Task: estimate the DD-r2SCANH+SOC result for O6SbTeTl in P312.
Answer: calculated widest gap near the Fermi level 4.184 eV and calculated gap between filled and empty levels 4.184 eV

Task: estimate the r2SCAN+rVV10 result for the Bi_Se defect (next to 3 As) in As2Se5Sn2 in P-3m1 (1 in 20) (remark: doubtful: the cells may differ in a second way, such as a distortion that only some of them made, so their differences needn't come from the stated change).
Answer: substitution energy -0.13 eV

Q: What does r2SCAN give for Cd5HgS3SeTe2 in Cm?
A: The formation energy is -0.60 eV/atom.

Q: What does PBEsol+DMFT give for Al5CoNi in Cm?
A: The largest lasting moment of a d shell in the paramagnet is 0.323 μB, the largest instantaneous moment of a d shell is 1.381 μB and the mass enhancement of the quasiparticles is 1.455.

Q: What does PBEsol give for the Er_Mg defect in zincblende MgSe (1 in 27)?
A: The lattice constant a is 5.963 Å, the mean distance from the doped site to its 4 nearest neighbours is 2.757 Å and the change in volume per atom is 1.284 %.

Q: What does MS1 give for the Y_Hf defect in scheelite GeHfO4 (1 in 4)?
A: The net spin moment of the cell is 1 μB and the largest spin moment on one atom is 0.126 μB.

Task: estimate the optPBE-vdW result for Ag3AlGa6In2La3 in F222.
Answer: density of states within about 0.4 eV of the Fermi level 0.319 states/eV per atom and energy of mixing from LaAgGa2Al and LaAgGa2In in the I-4m2 structure -0.098 meV/atom

Task: estimate the MACE-MPA-0 (machine-learned potential) result for OTi2Zn in Cmcm.
Answer: formation energy -1.40 eV/atom

Task: estimate the PBEsol result for the Al2CoNi2Ti(010) surface in Cmmm (12.4 Å film).
Answer: density of states within about 0.2 eV of the Fermi level 0.499 states/eV per atom

Q: What does r2SCAN give for the Sn_Ti defect in RhTi2 in I4/mmm (1 in 18)?
A: The lattice constant a is 3.055 Å, the lattice constant c is 9.914 Å, the mean distance from the doped site to its 14 nearest neighbours is 2.939 Å and the change in volume per atom is 1.156 %.

Task: estimate the PBEsol result for the Va_In⁰ defect (site 2 of 2) in Al2AsIn2P3 in P3m1 (32-atom cell) (remark: doubtful).
Answer: net spin moment of the cell 0.940 μB

Q: What does r2SCAN give for Cu substituting for Au in B11 TiAu in P4/nmm (1 in 16)?
A: The lattice constant a is 3.313 Å, the lattice constant c is 6.076 Å, the mean distance from the doped site to its 14 nearest neighbours is 2.948 Å and the change in volume per atom is -0.921 %.

Task: estimate the PBEsol result for a neutral Sr vacancy (site 2 of 2) in Sr8AsP5 in I-4 (28-atom cell).
Answer: density of states within about 0.4 eV of the Fermi level 0.876 states/eV per atom

Task: estimate the HSE06 result for the Al_Ga⁰ defect (site 1 of 3) in Al3Ga3N8Sc2 in Pm (32-atom cell).
Answer: calculated widest gap near the Fermi level 4.224 eV and calculated gap between filled and empty levels 4.224 eV

Q: What does r2SCAN give for the Va_Co⁰ defect (7-fold site) in Co9Se8 in I4/mmm (34-atom cell, Se-rich)?
A: The formation energy is -0.21 eV.

Q: What does LDA give for the (110) surface of CuSn2 in Fm-3m (11.3 Å film) (remark: doubtful: it includes the strain energy of another functional's geometry)?
A: The surface energy is 0.71 J/m2.